Compound; Space group; System; Theory; Remark; Isotropic hf interaction constant a of ⁶⁹Ga [MHz]; ⁶⁹Ga anisotropic hyperfine parameter b (A∥ = a + 2b) [MHz]
wurtzite GaN; #186; vacancy–F complex (Vac_Ga–F_i), charge +1, spin 3/2, about C3v symmetry, nucleus: Ga with 4 N at 1.93 to 1.94 Å, 1.93 Å from the atom with the most spin, mean of 3 alike; r²SCAN on HSE06 geometries; "a state with opposed spins is lower; the ground state is unsure; the isotropic part lacks core polarization; in a test radical the isotropic part was over 25% off the all-electron value"; -35.4; 1.22
monoclinic Ga2O3; -; Zn incorporated on the Ga sublattice (ZnGa), charge +1, spin 1, on the Ga site with 4 O at a mean 1.84 Å, about Cs symmetry, nucleus: Ga with 4 O at 1.82 to 1.87 Å, 3.23 Å from the atom with the most spin; PBEsol on HSE06 geometries; the isotropic part lacks core polarization; -29.5; 0.68